Q: What does AM05 give for an As dopant on a Si site (AsSi) (site 5 of 8) in GeSi$_4$C$_2$ (Cm) (1 of 24 replaced)?
A: The density of states within about 0.4 eV of the Fermi energy is 0.196 states/eV per atom.

Q: What does DFT-LDA give for the B1 SrS (001) surface (14.9-Å-thick slab)?
A: The ionisation energy is 4.78 eV.

Q: What does hybrid DFT (HSE06) give for a P dopant on an O site (PO) (4-fold site) in RbCrS$_2$O$_8$ (P$\bar{3}$) (1 of 24 replaced)?
A: The calculated electronic gap between occupied and empty levels is 1.240 eV and the largest single-site spin moment (m$_{max}$) is 2.857 μB.

Q: What does DFT-LDA give for the VO$_2$ (100) surface (I4/m) (15.0-Å-thick slab)?
A: The density of states within about 0.2 eV of the Fermi energy is 0.458 states/eV per atom, the spin polarisation in the vicinity of the Fermi level is 95.66 % and the largest single-site spin moment (m$_{max}$) is 1.202 μB.

Q: What does DFT (r2SCAN) give for neutral B at an interstitial site (B$_{i}$) in TiCuAl$_6$ (P4/mmm) (supercell size: 32 atoms, reference: pure elements)?
A: The formation enthalpy is 0.72 eV.

Task: estimate the MS-PBEl result for Sr$_8$BiSb$_3$O$_2$ (Amm2) (remark: doubtful: it includes the strain energy of another functional's geometry).
Answer: mixing enthalpy with respect to I4/mmm Sr$_4$Bi$_2$O and I4/mmm Sr$_4$Sb$_2$O -1.336 meV atom⁻¹

Q: What does vdW-DF-C09 give for the ordered Cd$_{0.5}$Zn$_{0.5}$S (100) surface (Pmn2$_1$) (3.9-Å-thick slab) (remark: doubtful: it includes the strain energy of another functional's geometry)?
A: The specific surface energy is 0.55 J/m².

Task: estimate the r²SCAN-L result for CaRh$_2$GaGe (P4/nmm).
Answer: density of states within about 0.2 eV of the Fermi energy 0.401 states/eV per atom

Q: What does M06-SX give for ordered Ba$_{0.5}$Ca$_{0.5}$Te$_2$ (P4/nbm)?
A: The calculated largest E$_g$ near the Fermi energy is 1.209 eV and the calculated electronic gap between occupied and empty levels is 1.209 eV.

Task: estimate the PBEsol+DMFT result for AlB2-type CrB2 (P6/mmm).
Answer: largest persistent d-electron local moment in the paramagnet 1.057 μB and maximum instantaneous local moment of a d shell 2.148 μB

Task: estimate the DFT (r2SCAN) result for an Y dopant on a Ti site (YTi) in δ′-Ti$_2$N (1 of 20 replaced).
Answer: density of states within about 0.4 eV of the Fermi energy 0.482 states/eV per atom

Task: estimate the optB88-vdW result for a neutral C interstitial in TaSi2 (P3212) (27-atom cell).
Answer: density of states within about 0.4 eV of the Fermi energy 0.286 states/eV per atom

Q: What does DFT (r2SCAN) give for the Sc$_5$AuAl$_4$ (110) surface (P4/mmm) (4.8-Å-thick slab)?
A: The WF is 3.31 eV.

Q: What does DFT (PBEsol) give for the (001) surface of AuSn2 (C2/c) (8.6 Å film)?
A: The density of states within about 0.2 eV of the Fermi energy is 0.514 states/eV per atom.

Task: estimate the hybrid DFT (HSE06) result for LaPd$_2$Al$_4$Si (P4/nmm).
Answer: density of states within about 0.4 eV of the Fermi energy 0.284 states/eV per atom

Q: What does hybrid DFT (HSE06) give for a Sn dopant on a Bi site (SnBi) in Pd$_3$AuBi$_2$Sb$_6$ (R$\bar{3}$) (1 of 8 replaced) (remark: doubtful: it includes the strain energy of another functional's geometry)?
A: The substitution energy is -0.13 eV.

Q: What does r²SCAN+SOC give for a Zr dopant on a Hf site (ZrHf) (18-fold site) in Hf$_2$Ni$_{12}$P$_7$ (P$\bar{6}$) (1 of 4 replaced)?
A: The density of states within about 0.4 eV of the Fermi energy is 0.447 states/eV per atom.

Task: estimate the hybrid DFT (HSE06) result for SrCo$_2$GeN (Cmcm).
Answer: density of states within about 0.2 eV of the Fermi energy 0.323 states/eV per atom

Task: estimate the MACE-MPA-0 (machine-learned potential) result for Pt$_3$Pd (P6$_3$/mmc) (remark: without LO-TO splitting).
Answer: highest Γ-point phonon frequency 181 cm⁻¹

Q: What does HISS give for Ti$_2$NiSi$_2$ (P4/mbm)?
A: The calculated energy band gap is 0.00 eV.

Task: estimate the DFT (PBEsol) result for a Ni dopant on a Ge site (NiGe) (6-fold site) in orthorhombic CaGe$_2$O$_5$ (1 of 8 replaced).
Answer: substitution energy 3.18 eV

Q: What does N12 give for Sb substituting for W in NiWO4 (P2/c) (12.5% Sb) (remark: not the ground state)?
A: The calculated largest E$_g$ near the Fermi energy is 0.354 eV and the calculated electronic gap between occupied and empty levels is 0.000 eV.
Experiment gives undoped NiWO4 (wolframite, P2/c) a band gap of 2.97 eV.

Task: estimate the DFT (r2SCAN) result for a neutral I vacancy in Ca4N2ClI (R-3m) (32-atom cell).
Answer: mean radial displacement of the defect's first coordination shell (positive outward) -0.031 Å and maximum atomic displacement in the host lattice 0.031 Å

Q: What does DFT-LDA give for a Cd dopant on a Pd site (CdPd) (next to 2 Mg, 4 Mn and 6 Pd) in MgMn$_2$Pd$_5$ (C2/m) (1 of 20 replaced)?
A: The density of states within about 0.4 eV of the Fermi energy is 0.501 states/eV per atom, the spin polarisation in the vicinity of the Fermi level is 0.29 %, the total magnetic moment per cell is 0.276 μB and the largest single-site spin moment (m$_{max}$) is 3.583 μB.